DFT results

VGa3 [Pm-3n] | DFT (PBEsol) (remark: not the ground state) | calculated density: 6.893 g/cm^3
WNbO4 [P21/c] | DFT (PBE) | calculated density: 8.102 g/cm^3 | mean nearest-neighbour distance: 2.007 angstrom | lattice parameter a: 5.615 angstrom | b: 4.987 angstrom | c: 5.717 angstrom | lattice angle β of the conventional cell: 119.2 degrees
SnSSe [No. 24] | DFT (PBE) | calculated density: 3.887 g/cm^3 | mean nearest-neighbour distance: 2.484 angstrom | lattice parameter a: 6.091 angstrom | b: 6.341 angstrom | c: 10.17 angstrom | Sn-site bond length averaged over the 4 nearest neighbours: 2.505 angstrom
chalcopyrite MgSnP2 | DFT (PBE) | calculated density: 3.333 g/cm^3 | mean nearest-neighbour distance: 2.547 angstrom | lattice parameter a: 5.935 angstrom | c: 11.60 angstrom | Sn-site bond length averaged over the 4 nearest neighbours: 2.543 angstrom